DFT results

Within r²SCAN+rVV10//rev-vdW-DF2, the reaction Ti(CH3)2Cp2(g) + 2 SiHCl3(g) + 6 H2(g) → TiSi2(s) + 6 C2H4(g) + 6 HCl(g) (remark: this method missed its lab check, putting depositions too far uphill) is found to have an electronic contribution to the reaction energy of 5.99 eV, a free energy of reaction, ΔGr, at 200 °C and a partial pressure of 1 bar for each gas of 3.64 eV, a free energy of reaction, ΔGr, at 300 °C and a partial pressure of 1 bar for each gas of 3.07 eV and a free energy of reaction, ΔGr, at 400 °C and a partial pressure of 1 bar for each gas of 2.51 eV.